Computed values

CaIn$_2$SnN$_4$ (I$\bar{4}$2m) | HSE06 | calculated smallest direct gap: 1.44 eV
AgCrO$_4$ (P$\bar{1}$) | HSE06 | calculated smallest direct gap: 1.90 eV | crystallographic density D$_x$: 3.84 g cm⁻³ | energy above the lowest-energy combination of other phases: 166 meV atom⁻¹
Fe$_4$Ti$_2$O$_9$ (Cc) | HSE06 | calculated smallest direct gap: 1.14 eV
CoC2PO4NH6 (P-1) | HSE06 | calculated smallest direct gap: 5.21 eV